At the r2SCAN+rVV10 and r2SCAN level, Cs2SnAs2 [No. 72] shows a strongest infrared line wavenumber of 184 cm^-1, an absolute infrared intensity of the most intense band of 430 km/mol, a summed IR intensity ΣI_IR of 704 km/mol and a wavenumber of the highest-lying longitudinal polar phonon of 231 cm^-1. According to r²SCAN, Ru2ZrSi [No. 225] has a vib. free energy (50 K) of 39 meV atom⁻¹, a vib. free energy (100 K) of 38 meV atom⁻¹, a vib. free energy (200 K) of 25 meV atom⁻¹, a vib. free energy (298 K) of 2 meV atom⁻¹, a vib. free energy (600 K) of -111 meV atom⁻¹ and a vib. free energy (1000 K) of -318 meV atom⁻¹. At the r²SCAN level, grossite (CaAl4O7) (at 300 K) shows a lattice thermal conductivity along the a axis of 8.8 W m⁻¹ K⁻¹, a lattice thermal conductivity along the b axis of 8.0 W m⁻¹ K⁻¹ and a lattice thermal conductivity along the c axis of 12 W m⁻¹ K⁻¹. According to r²SCAN, filled Re3B-type V3PN has a pressure derivative of the highest mode frequency of 3.4 cm-1/GPa, a Grüneisen parameter of the highest-frequency mode of 1.23, a lowest Grüneisen parameter among modes from 50 cm-1 upward of 0.98 and a modulus of volume elasticity of 244 GPa.